Calculated properties

At the r2SCAN-D4/SMD//B3LYP-D4 with no outer waters level, the aqueous binding of C5H7NO4²⁻ to [Co(H2O)6]²⁺ yielding [Co(C5H7NO4)(H2O)3] + 3 H2O (ligand, in any protonation state: L-glutamate) (remark: the same calculation in ωB97M-V/SMD missed its lab check; the method's mean absolute error on like measurements is 10.1 log units) shows a log stability constant (log₁₀ K) at 25 °C of 20.8.
According to r2SCAN-D4/SMD//B3LYP-D4 with no outer waters, the aqueous complexation of [Sn(NH3)(H2O)4]²⁺ by NH3 yielding [Sn(NH3)2(H2O)2]²⁺ + 2 H2O (remark: the same calculation in ωB97M-V/SMD missed its lab check; the method's mean absolute error on like measurements is 10.1 log units) has a log stability constant (log₁₀ K) at 25 °C of 6.6.
According to PBE0-D3(BJ)/SMD//B3LYP-D4 with no outer waters, the aqueous equilibrium [ScCl(H2O)5]²⁺ + Cl⁻ ⇌ [ScCl2(H2O)5]⁺ (remark: the same calculation in ωB97M-V/SMD missed its lab check; the method's mean absolute error on like measurements is 10.0 log units) has a log stability constant (log₁₀ K) at 25 °C of 4.9.
According to r2SCAN-D4/SMD//B3LYP-D4 with 12 explicit outer waters, the aqueous equilibrium [Pd(SO4)(H2O)3] + SO4²⁻ ⇌ [Pd(SO4)2(H2O)2]²⁻ + H2O (ligand, in any protonation state: sulfate) (remark: the same calculation in ωB97M-V/SMD missed its lab check; the method's mean absolute error on like measurements is 2.9 log units) has a log stability constant (log₁₀ K) at 25 °C of -3.2.
At the r2SCAN-D4/SMD//B3LYP-D4 with 12 explicit outer waters level, the aqueous equilibrium [Fe(H2O)6]³⁺ + C7H4O3²⁻ ⇌ [Fe(C7H4O3)(H2O)4]⁺ + 2 H2O (ligand, in any protonation state: salicylate) (remark: the same calculation in ωB97M-V/SMD missed its lab check; the method's mean absolute error on like measurements is 2.9 log units) shows a log stability constant (log₁₀ K) at 25 °C of 19.1.
At the ωB97M-V/C-PCM//B3LYP-D4 with no outer waters level, the aqueous equilibrium [Ce(H2PO4)(H2O)7]²⁺ + H2PO4⁻ ⇌ [Ce(H2PO4)2(H2O)6]⁺ + H2O (ligand, in any protonation state: phosphate) (remark: the same calculation in ωB97M-V/SMD missed its lab check) shows a log stability constant (log₁₀ K) at 25 °C of 16.6.
At the PBE0-D3(BJ)/SMD//B3LYP-D4 with no outer waters level, aqueous complex formation ([Co(NO3)(H2O)5]^2+ + NO3^- = [Co(NO3)2(H2O)4]^+ + H2O) (ligand, in any protonation state: nitrate) (remark: the same calculation in ωB97M-V/SMD missed its lab check; the method's mean absolute error on like measurements is 10.0 log units) shows a log stability constant (log₁₀ K) at 25 °C of 3.7.
At the PBE0-D3(BJ)/SMD//B3LYP-D4 with 12 explicit outer waters level, aqueous complex formation ([Y(H2PO4)(H2O)7]^2+ + H2PO4^- = [Y(H2PO4)2(H2O)6]^+ + H2O) (ligand, in any protonation state: phosphate) (remark: the same calculation in ωB97M-V/SMD missed its lab check; the method's mean absolute error on like measurements is 3.3 log units) shows a log stability constant (log₁₀ K) at 25 °C of 2.2.